Relaxed structures from a DFT study of the reaction H2* → 2 H* on Al-terminated Al3Ti(110) precovered with 21.4 H per nm²

They can include metastable forms and reference structures, such as a clean host or a free molecule. Learned potentials proposed many of the starting structures, and made any amorphous part.

A slab (Al66H30Ti18), relaxed in rev-vdW-DF2 with the first 48 atoms held:
114
Lattice="10.842 0 0 -2.7105 12.9145 0 0 0 25" pbc="T T F"
Al 1.355 2.152 6
Al 4.066 2.152 6
Al 6.776 2.152 6
Al 9.487 2.152 6
Al -1.355 6.457 6
Al 1.355 6.457 6
Al 4.066 6.457 6
Al 6.776 6.457 6
Al -1.355 10.762 6
Al 1.355 10.762 6
Al 4.066 10.762 6
Al 6.776 10.762 6
Al 0 0 7.355
Ti 2.711 0 7.355
Al 5.421 0 7.355
Ti 8.132 0 7.355
Ti 0 4.305 7.355
Al 2.71 4.305 7.355
Ti 5.421 4.305 7.355
Al 8.132 4.305 7.355
Al 0 8.61 7.355
Ti 2.711 8.61 7.355
Al 5.421 8.61 7.355
Ti 8.131 8.61 7.355
Al 1.355 2.152 8.71
Al 4.066 2.152 8.71
Al 6.776 2.152 8.71
Al 9.487 2.152 8.71
Al -1.355 6.457 8.71
Al 1.355 6.457 8.71
Al 4.066 6.457 8.71
Al 6.776 6.457 8.71
Al -1.355 10.762 8.71
Al 1.355 10.762 8.71
Al 4.066 10.762 8.71
Al 6.776 10.762 8.71
Ti 0 0 10.066
Al 2.711 0 10.066
Ti 5.421 0 10.066
Al 8.132 0 10.066
Al 0 4.305 10.066
Ti 2.71 4.305 10.066
Al 5.421 4.305 10.066
Ti 8.132 4.305 10.066
Ti 0 8.61 10.066
Al 2.711 8.61 10.066
Ti 5.421 8.61 10.066
Al 8.131 8.61 10.066
Al 6.777 2.15 11.402
Al 4.072 2.154 11.388
Al 1.337 6.4 11.391
Al 4.091 6.446 11.369
Al 6.779 6.492 11.413
Al 9.467 6.48 11.413
Al 4.03 10.701 11.369
Al 6.824 10.725 11.392
Al -1.356 10.813 11.433
Al 1.333 10.759 11.428
Al 1.344 2.149 11.474
Al 9.475 2.148 11.464
Al 5.422 8.528 12.637
Al -0.006 8.582 12.613
Al 0.009 0.088 12.729
Al 5.447 0.165 12.67
Al 8.075 4.183 12.672
H 5.402 11.058 12.692
Al 2.658 4.127 12.786
Ti 8.145 8.665 12.843
Ti 5.409 4.389 12.892
Ti 2.707 8.583 12.866
Ti 5.391 12.844 12.898
Ti 2.744 0.008 12.982
Ti -0.061 4.349 12.951
H 2.731 6.793 13.086
H 9.264 4.809 13.957
H 6.771 5.079 13.954
H 1.236 8.227 13.989
H -1.24 8.967 13.971
H 3.994 12.201 13.968
H 1.552 12.442 13.976
Al 4.143 2.253 14.069
Al 6.736 2.224 14.169
H 4.383 5.197 14.218
Al 9.401 6.624 14.214
Al 1.394 10.642 14.226
Al -1.325 10.891 14.192
Al 9.382 2.009 14.25
Al 1.241 6.323 14.266
Al 6.804 6.854 14.291
Al 4.001 10.419 14.312
Al 6.877 10.503 14.289
H 6.4 12.164 14.303
Al 1.267 2.147 14.403
H -0.209 3.323 14.407
Al 4.054 6.85 14.406
H 7.974 0.795 14.468
H 2.904 1.054 14.486
H 5.494 3.618 14.513
H 0.474 4.816 14.613
H 3.231 8.549 14.647
H 7.592 8.684 14.609
H -0.515 12.377 14.618
H 5.394 1.563 15.163
H 8.053 2.823 15.185
H 0.094 10.193 15.245
H 10.475 1.391 15.345
H -0.152 7.009 15.302
H 5.396 10.166 15.329
H 2.574 6.25 15.381
H 8.097 6.221 15.382
H 2.701 11.019 15.416
H 8.228 11.086 15.388
H 5.452 7.071 15.481
H 1.767 2.561 15.874
